Computed values

At the transition-state theory on optB88-vdW//r2SCAN+rVV10 (no better than guessing on published processes) level, the initial uptake of HfCl4 after the inhibitor butanal (100 Pa; a layer with a one-molecule gap in each cell wherever it stays) on a-Si3N4 with 4.3×10¹⁴ cm⁻² NH2 and 4.3×10¹⁴ cm⁻² NH versus a-SiO2 with 4.1×10¹⁴ cm⁻² OH (precursor at 10 Pa) (remark: r2SCAN+rVV10 missed its lab check on sticking probabilities; first steps on ideal surfaces, not a film's selectivity; one patch of a glass that a learned potential made; the slab has a lower form; this approach missed its lab check on selectivity) shows a log10[uptake rate on Si3N4 / uptake rate on SiO2] at 150 °C of 0.0, a log10[uptake rate on Si3N4 / uptake rate on SiO2] at 250 °C of 0.0 and a log10[uptake rate on Si3N4 / uptake rate on SiO2] at 350 °C of 0.1.